rev-vdW-DF2 gives the reaction Ru(C2H5)Cp(CO)2* → Ru(C2H4)Cp(CO)2* + H* on Ru(0001) precovered with 3.8 NH per nm² (1.59 nm² cell) (remark: this method missed its lab check on clean surfaces' barriers) an activation barrier from the adsorbed reactant of 0.92 eV, an energy of the transition state relative to the gas-phase reactant of -1.42 eV and an energy of the transition state less that on the clean surface, both relative to the gas of 0.69 eV.
rev-vdW-DF2//r2SCAN+rVV10 predicts that SiCl4 adsorbed on dried amorphous SiO2, with strained, exposed Si and 1.4 free OH per nm² (1.45 nm² cell) (remark: not checked against measurements; one patch of a glass that a learned potential made; the slab has a lower form) has a molecular adsorption energy (negative if bound) of -0.48 eV.
CCSD(T)//ωB97X-D3(BJ) gives the gas-phase dissociative ionization e⁻ + SiH2(iPr) → SiH(iPr)⁺ + H + 2 e⁻ (remark: not checked against measurements) a thermochemical threshold energy at 0 K of 10.85 eV.
r2SCAN with a full core hole predicts that an O atom (neighbours Ga at 1.93 Å (which has 6 O), Zn at 1.94 Å (5 O), In at 2.07 Å (5 O)) in amorphous form of InGaZnO4 (defect-free, quenched sample 5, 1 eV broadening, energy scale calibrated to ZnO's measured peak) (remark: such values missed their lab check; a learned potential made the glass) has an onset of the O K-edge absorption (where the cross-section reaches 0.25 Mb) of 531.54 eV, a centroid of the O K-edge absorption (over 528 to 548 eV) of 538.71 eV, a peak energy of the O K-edge absorption (1st of 3 peaks) of 534.5 eV, a peak energy of the O K-edge absorption (2nd of 3 peaks) of 540.5 eV and a peak energy of the O K-edge absorption (3rd of 3 peaks) of 546.3 eV.
PBEsol ΔSCF on r2SCAN+rVV10 geometries gives a C atom (bonded to 3 H and Si; one of 3 alike) of intact adsorbed trimethyl(pyrrolidino)silane on clean TiN(100) (coverage 0.86 per nm²) (remark: not checked against measurements; the hole is probably overscreened in this small cell) a core-level C 1s binding-energy shift (relative to C bonded to 3 H and Si in gaseous SiMe3(NC4H8), after adding the adsorbate-free surface's work function) of -1.25 eV.
HSE06-D3(BJ)//r2SCAN+rVV10 gives an inhibitor layer of 3-hexyne (bound by hexyne + H* → C6H11*) on wurtzite-type CoO(0001) surface with a bridging OH coverage of 5.7 nm⁻² (model of the native oxide of Co) (1.40 nm² cell) (remark: r2SCAN+rVV10 missed its lab check on layers' densities and losses; this layer may not form) a reaction energy per added molecule (from 0 to 0.7 per nm²) of -2.00 eV, a reaction energy per added molecule (from 0.7 to 1.4 per nm²) of -2.06 eV, a reaction energy per added molecule (from 1.4 to 2.1 per nm²) of -1.83 eV, a reaction energy per added molecule (from 2.1 to 2.8 per nm²) of -1.71 eV and a reaction energy per added molecule (from 2.8 to 3.6 per nm²) of -1.04 eV.
r2SCAN-D4//PBE0-D3(BJ) gives the gas-phase reaction CoCl2(tmeda) + HF → CoFCl(tmeda) + HCl (tmeda: tetramethylethylenediamine) (remark: not checked against measurements) a reaction enthalpy at 298 K of 47.9 kJ/mol.
HSE06 on r2SCAN geometries gives the (111) extrinsic stacking fault in GaAs [#216] (remark: not checked against measurements) a fault energy of 43.4 mJ/m².
r2SCAN+rVV10 gives ZrCl4 adsorbed on the hydroxylated bixbyite In2O3 (111) surface (3.4 bridging OH nm⁻²) (coverage 0.56 per nm², intact) (remark: at best metastable, as a reacted form is lower in r2SCAN+rVV10; a bond of the surface opens) a deformation energy of the surface of 2.88 eV, a deformation energy of the adsorbate of 2.08 eV, an interaction energy of the deformed adsorbate and surface of -7.96 eV, a nonlocal dispersion term of the adsorption energy of -0.58 eV, a zero-point energy change on adsorption of 0.03 eV and a highest harmonic wavenumber of the adsorbate of 360 cm-1.
r2SCAN+rVV10 predicts that Mo(110) with adsorbed H2 and no other surface species or termination layer (coverage 0.89 per nm², intact) (remark: at best metastable, as a reacted form is lower in r2SCAN+rVV10) has a deformation energy of the surface of 0.04 eV, a deformation energy of the adsorbate of 0.23 eV, an interaction energy of the deformed adsorbate and surface of -0.77 eV, a nonlocal dispersion term of the adsorption energy of -0.07 eV, a zero-point energy change on adsorption of 0.08 eV and a highest harmonic wavenumber of the adsorbate of 2539 cm-1.
r²SCAN gives an O vacancy near the interface of amorphous Al2O3 on amorphous In3GaZn2O8 (0.1 Å into the amorphous In3GaZn2O8 from interface 1, at a site bonded to 1 Al + 1 Ga + 1 In) (remark: one site in one model; one charge is only metastable; a lower structure may be missing; the same calculation in HSE06 missed its lab check) a transition level above valence band of amorphous In3GaZn2O8 (+2/+1) of 2.66 eV.
r2SCAN+rVV10 on r2SCAN geometries predicts that one excess Ga atom in hydrogenated a-SiCN at 21 at.% H (Fermi level at mid-gap) (remark: not checked against measurements; the glass is a bond-switching model; no lower charge was tried; the guest binds to a flaw of the glass in some cells) has a most stable charge state of 0.00 e.
r2SCAN molecular dynamics gives one impact of a neutral 25 eV Ar atom on initially bare Si(100), with buckled dimers (p(2×2)), after adding 13.5 F per nm² (incident along the normal, on a line that passes 0.72 Å from F 1.0 Å above the top and 1.81 Å from Si 0.2 Å below the top, slab at 0 K, depths below the host's highest atom, negative above it) (remark: one trajectory, not a mean) a kinetic energy of the slab (at 279.9 fs) of 9.15 eV and a kinetic energy of the slab (at 321.3 fs) of 6.76 eV.
harmonic transition-state theory on RPBE//rev-vdW-DF2 gives the reaction Ir(MeCp)(chd)* → Ir(chd)* + (MeCp)* on Ir(111) precovered with 5.0 O per nm² (1.61 nm² cell, chd: 1,3-cyclohexadiene) (remark: the barrier may be too high, as the path starts above the reactants' lowest state; any barrier to entering the layer is left out; DFT didn't follow the whole path; may be too fast, as any rise to the separated fragments isn't counted) a log10 of the reaction probability per collision from the gas (300 °C, if the layer doesn't block it) of -17.2.
r²SCAN predicts that an O atom (bonded to 1 In and 2 Zn; 3.81 Å from the defect) at interstitial H (charge -1; as a hydroxyl; nearest metals Ga at 2.4 Å, In at 2.6 Å, In at 2.7 Å, In at 3.2 Å and In at 3.2 Å) in a-In–Ga–Zn–O with cation ratio In:Ga:Zn = 2:2:1 (remark: not checked against measurements; a learned potential made the glass; metals trap two of the electrons, and in HSE06 such forms are almost never as stable as charge +1; includes a lasting rearrangement of the glass; without the cell's charged background, about 0.2 eV higher per unit of positive charge; with the core hole its sign may differ) has an initial-state O 1s binding-energy shift (relative to its element's mean in the defect-free film) of -0.65 eV and an initial-state O 1s binding-energy shift (relative to the same atom without the defect) of 0.37 eV.
r2SCAN molecular dynamics predicts that one impact of a neutral 5 eV Ar atom on (0001) surface of graphite (incident at 60° from the normal, on a line that passes 1.74 Å from C at the top and 1.03 Å from C at the top, slab at 0 K) (remark: not checked against measurements; one trajectory, not a mean) has an exit angle of the reflected Ar (from the normal) of 68 degrees and a scattering angle of the reflected Ar (from its incident direction) of 52 degrees.
r2SCAN-D4//ωB97X-D3(BJ) predicts that the gas-phase dissociation PFCl2 → PFCl + Cl (remark: not checked against measurements) has a bond dissociation energy at 0 K of 3.45 eV.
ωB97M-V without VV10//ωB97X-D3(BJ) gives gaseous C2H2 (name: acetylene) a dipole moment of 0.00 D and a mean static electronic polarizability of 3.48 Å³.
scalar-relativistic r2SCAN gives a neutral Li atom interacting with a neutral Ca atom in vacuum (lowest electronic state found) a highest occupied orbital energy (0.3 Å apart) of -3.29 eV, a highest occupied orbital energy (0.35 Å apart) of -3.26 eV, a highest occupied orbital energy (0.4 Å apart) of -3.27 eV, a highest occupied orbital energy (0.45 Å apart) of -3.35 eV, a highest occupied orbital energy (0.5 Å apart) of -3.52 eV and a highest occupied orbital energy (0.6 Å apart) of -3.26 eV.
HSE predicts that interstitial Co in HfO2 [Pca21] (remark: this charge state isn't settled) has a distance from the Co atom to its nearest neighbour, O (charge +5) of 1.80 Å, a distance from the Co atom to its nearest neighbour, O (charge +4) of 1.84 Å, a distance from the Co atom to its nearest neighbour, O (charge +3) of 1.84 Å, a distance from the Co atom to its nearest neighbour, O (charge +2) of 1.89 Å, a distance from the Co atom to its nearest neighbour, O (charge +1) of 1.93 Å and a distance from the Co atom to its nearest neighbour, O (charge 0) of 1.92 Å.
optB88-vdW//rev-vdW-DF2 gives the reaction CH3C(CH3)NC(CH3)NC(CH2)CH2* + O* → CH3C(CH2)NC(CH3)NC(CH2)CH2* + OH* on Cu(111) (remark: not checked against measurements) a reaction energy (each species adsorbed separately) of -0.44 eV.
PBE0-D3(BJ)//ωB97X-D3(BJ) gives the gas-phase dissociation ZrCl3(dmp) → ZrCl3 + dmp (dmp: 3-dimethylaminopropyl) (remark: not checked against measurements) a bond dissociation energy at 0 K of 3.64 eV.
ωB97X-D3(BJ) predicts that gaseous GeF2⁻ (doublet, anion of: difluorogermylene) has a zero-point energy of 0.080 eV.
scalar-relativistic CCSD(T) predicts that a neutral Co atom interacting with a neutral Cu atom in vacuum (lowest electronic state found, relative to the separate atoms) (remark: not checked against measurements) has an interaction energy (0.25 Å apart) of 8301.0 eV, an interaction energy (0.3 Å apart) of 5371.2 eV, an interaction energy (0.35 Å apart) of 3672.7 eV, an interaction energy (0.4 Å apart) of 2529.9 eV, an interaction energy (0.45 Å apart) of 1727.4 eV and an interaction energy (0.5 Å apart) of 1205.7 eV.